[DFT-r2SCAN] rhombohedral Co2AgAl2 [R3m], Pb_Al center (next to 3 Ag, 6 Al and 3 Co), on 1 of 14 sublattice sites: electronic density of states near the Fermi level (within about 0.4 eV) = 0.558 states/eV per atom, spin polarization around the Fermi energy = -41.95 %, total spin magnetic moment of the cell = 18.21 μB, largest local spin magnetic moment μ_spin = 2.019 μB
[PET-OMat-S (machine-learned potential)] CaTi2O4 [Cmcm], Sb substituting for Ca, 1 in 6: ΔE_sub = 6.59 eV
[DFT-PBEsol] NiAu5, (100) film, about 13 Å thick ({100} on the underlying tetragonal axes): work function φ = 5.17 eV
[MACE-MPA-0 (machine-learned potential)] tetragonal YMn2Al5 [I4/mmm], neutral V_Al center (13-fold site), 32-atom supercell, elemental reference states: energy of formation = 2.12 eV
[rVV10] monoclinic CaSb2O4 [C2/m], neutral H_i center, 28-atom supercell, elemental reference states (remark: doubtful: the cell isn't fully relaxed): energy of formation = 1.21 eV
[DFT-r2SCAN] tetragonal La2IrRhB2N2 [P-4m2]: electronic density of states near the Fermi level (within about 0.2 eV) = 0.197 states/eV per atom
[DFT-HSE06] tetragonal HfTaC2 (001) [P4/nmm], 9.0 Å thick: calculated VBM–CBM gap = 0.00 eV
[DFT-PBEsol] Pb7S3Se4 [C2/m]: B0 = 56 GPa
[EV93] orthorhombic FrY2F7 [Cmmm], O_F center (site 2 of 3), on 1 of 21 sublattice sites: calculated widest gap in the density of states around EF = 5.128 eV, calculated E_LUMO − E_HOMO = 1.273 eV
[HSE12] monoclinic Pt6Ni5Al (100) [C2/m], 19.4 Å thick (remark: doubtful): work function φ = 4.70 eV
[r2SCAN+D3(BJ)-ATM] tetragonal KAgSe [P4/nmm], neutral V_K center, 24-atom supercell, elemental reference states: energy of formation = 2.62 eV
[DFT-HSE06] La4Ti2Zn2BiAs3O4 [Fmm2] (remark: doubtful: it includes the strain energy of another functional's geometry): alloy formation enthalpy from the P-4m2 parent compounds La2TiZnAs2O2 and La2TiZnBi2O2 = 7.381 meV atom⁻¹